Task: estimate the HSE06 result for LiCaRuGa3 in R3m (+0.75% biaxial strain in the (0001) plane) (remark: without LO-TO splitting).
Answer: highest zone-center phonon frequency 365 cm⁻¹

Task: estimate the LDA result for MgHgIrCu$_3$ in R3m.
Answer: calculated band gap 0.0 eV

Q: What does r2SCAN give for CaSnSeO$_6$ in P312?
A: The density is 4.884 g/cm³, the mean distance to the nearest neighbour is 1.903 Å, the lattice constant a is 5.119 Å, the lattice constant c is 5.001 Å and the mean distance from the Ca site to its 6 nearest neighbours is 2.391 Å.

Q: What does r2SCAN give for MgZnCd$_2$Te$_4$ in Cm (+3% biaxial strain in (010), no Poisson relaxation)?
A: The mean distance to the nearest neighbour is 2.792 Å, the shortest distance from Cd to its first shell of neighbours is 2.862 Å and the longest distance from Cd to its first shell of neighbours is 2.929 Å.